Formula, Space group, Functional, Remark, Highest zone-center phonon frequency [cm⁻¹]
Ru2LiP, Cmcm, MACE-MPA-0 (machine-learned potential), doubtful: it relaxed to a cell whose proportions differ from the given one's by over 8%; without LO-TO splitting, 444
InPdAu2Co, P3m1, MACE-MPA-0 (machine-learned potential), without LO-TO splitting, 206
Mn4SiC2As, P-6m2, LDA, not the ground state; doubtful; without LO-TO splitting, 662
LiCu3Au4, I4/mmm, r²SCAN, without LO-TO splitting, 390
Nb3Ru5Cu4, Pmmm, MACE-MPA-0 (machine-learned potential), without LO-TO splitting, 227
Au2VNb2, I4/mmm, HSE06, without LO-TO splitting, 290
Ni4PdCo, Pm, PET-OMat-S (machine-learned potential), without LO-TO splitting, 292
Mn3Mg3Se2Te4, P3m1, GGA-PBEsol, without LO-TO splitting, 304